When Ag2CdGeSe2S2 [C2] is calculated with r2SCAN+rVV10, the bulk modulus is 54 GPa.
We ran rev-vdW-DF2 on In3Te4 [R-3m, no. 166] and found that its volume is 31 Å³/atom.